Simulation summary

## In on Al's site near the interface of amorphous Al2O3 on amorphous In3GaZn2O8, 1.0 Å into the amorphous Al2O3 from interface 2, at a site bonded to 5 O
r2SCAN results
remark: one site in one model; shallow levels aren't counted
stable charge across the gap of amorphous In3GaZn2O8: 0.00 e